{"formula": "Ga2PAs", "sg": "P3m1", "xc": "DFT (PBEsol)", "θD from elastic constants [K]": 374.9}
{"formula": "In₃AlGa₄As₈", "sg": "No. 160", "xc": "MACE-MPA-0 (machine-learned potential)", "C44 [GPa]": 21.57, "νH": 0.310, "empirical-model Hv [GPa]": 3.721, "polycrystalline longitudinal sound velocity [km s⁻¹]": 4.232, "transverse sound velocity vt of the polycrystalline aggregate [km s⁻¹]": 2.221, "θD from elastic constants [K]": 249.8}
{"formula": "Ge₂SbAsTe₅", "sg": "No. 156", "case": "+1.6% (0001) biaxial strain, out-of-plane dimension fixed", "xc": "HSE06@PBE", "computed smallest direct gap [eV]": 0.612}
{"formula": "Zn₈PtV₃", "sg": "No. 123", "xc": "DFT (PBEsol)", "remark": "not the ground state", "density of electronic states g(E) within roughly 0.4 eV on either side of the Fermi level [states/eV per atom]": 0.665, "spin polarization near the Fermi level [%]": 14.49, "largest on-site spin moment [μB]": 1.156}